Task: estimate the r2SCAN with HSE06 band edges result for beta-PtO2 [Pnnm].
Answer: p-type Fermi-level pinning energy relative to the valence band maximum -1.00 eV and n-type doping limit below the CBM -0.68 eV